First-principles data

At the r2SCAN level, Cu₂GaAlSe₄ (I-42m) shows a stiffness coefficient c11 of 97.6 GPa, a stiffness coefficient c12 of 60.6 GPa, a stiffness coefficient c13 of 57.7 GPa, a stiffness coefficient c33 of 97.5 GPa, a stiffness coefficient c44 of 42.2 GPa and a stiffness coefficient c66 of 44.7 GPa.

According to r2SCAN, LuBiO₃ (Pnma) has a stiffness coefficient c11 of 235 GPa, a stiffness coefficient c12 of 85.3 GPa, a stiffness coefficient c13 of 95.2 GPa, a stiffness coefficient c22 of 208 GPa, a stiffness coefficient c23 of 101 GPa and a stiffness coefficient c33 of 224 GPa.

At the r2SCAN level, Ti₃Pt₄Si₄ (Immm) shows a stiffness coefficient c11 of 281 GPa, a stiffness coefficient c12 of 128 GPa, a stiffness coefficient c13 of 147 GPa, a stiffness coefficient c22 of 332 GPa, a stiffness coefficient c23 of 130 GPa and a stiffness coefficient c33 of 321 GPa.

According to r2SCAN, Rh2Pd4Pt5 (C2/m) has a stiffness coefficient c46 of 3.8 GPa.

According to r2SCAN, Mg₈IrAu₂ (C2/m) has a stiffness coefficient c11 of 99.8 GPa, a stiffness coefficient c12 of 33.2 GPa, a stiffness coefficient c13 of 40.2 GPa, a stiffness coefficient c22 of 127 GPa, a stiffness coefficient c23 of 52.2 GPa and a stiffness coefficient c33 of 114 GPa.

At the r2SCAN level, Mo2Mn3Ni (P63/mmc) shows a stiffness coefficient c11 of 274 GPa, a stiffness coefficient c12 of 65.4 GPa, a stiffness coefficient c13 of 103 GPa, a stiffness coefficient c33 of 365 GPa and a stiffness coefficient c44 of 97.9 GPa.

According to r2SCAN+rVV10, CuZn₂SbSe₄ (I-42m) (remark: elastically unstable) has a stiffness coefficient c11 of 70.1 GPa, a stiffness coefficient c12 of 50.9 GPa, a stiffness coefficient c13 of 54.1 GPa, a stiffness coefficient c33 of 73.5 GPa, a stiffness coefficient c44 of -36.6 GPa and a stiffness coefficient c66 of 7.7 GPa.

At the r2SCAN level, Rh₄Si₃As (Pm) shows a stiffness coefficient c46 of 1.3 GPa.

At the r2SCAN+U level, Mg2MnF6 (P-31m) shows a stiffness coefficient c11 of 165 GPa, a stiffness coefficient c12 of 73.4 GPa, a stiffness coefficient c13 of 71.2 GPa, a stiffness coefficient c33 of 111 GPa, a stiffness coefficient c44 of 52.2 GPa and a stiffness coefficient c15 of -6.4 GPa.

At the r2SCAN+U level, MgFeV(P₂O₇)₂ (P1) shows a stiffness coefficient c24 of 5.8 GPa, a stiffness coefficient c25 of 5.2 GPa, a stiffness coefficient c26 of -9.8 GPa, a stiffness coefficient c34 of -3.3 GPa, a stiffness coefficient c35 of 5.2 GPa and a stiffness coefficient c36 of -23.0 GPa.

According to r2SCAN, Sr₃Al₃Ge₂SbO₁₄ (P321) has a stiffness coefficient c11 of 161 GPa, a stiffness coefficient c12 of 74.2 GPa, a stiffness coefficient c13 of 77.9 GPa, a stiffness coefficient c33 of 211 GPa, a stiffness coefficient c44 of 60.3 GPa and a stiffness coefficient c14 of -8.8 GPa.

According to r2SCAN, Rb₂Bi(ClO₄)₅ (P-1) has a stiffness coefficient c45 of 1.9 GPa, a stiffness coefficient c46 of -0.9 GPa and a stiffness coefficient c56 of 0.6 GPa.

According to r2SCAN, CaLa₆Mg₂ (C2/m) has a stiffness coefficient c11 of 43.5 GPa, a stiffness coefficient c12 of 18.1 GPa, a stiffness coefficient c13 of 17.5 GPa, a stiffness coefficient c22 of 45.2 GPa, a stiffness coefficient c23 of 17.9 GPa and a stiffness coefficient c33 of 42.4 GPa.

At the r2SCAN+U level, Cu₂NiV₃(PO₄)₆ (P1) shows a stiffness coefficient c11 of 180 GPa, a stiffness coefficient c12 of 125 GPa, a stiffness coefficient c13 of 89.9 GPa, a stiffness coefficient c22 of 196 GPa, a stiffness coefficient c23 of 100 GPa and a stiffness coefficient c33 of 207 GPa.

According to r2SCAN, Na2Ca3Al2F14 (I213) has a stiffness coefficient c11 of 95.1 GPa, a stiffness coefficient c12 of 46.0 GPa and a stiffness coefficient c44 of 32.8 GPa.

At the r2SCAN+rVV10 level, Tm(OH)2Cl (Pnma) shows a stiffness coefficient c44 of 59.3 GPa, a stiffness coefficient c55 of 23.6 GPa and a stiffness coefficient c66 of 34.9 GPa.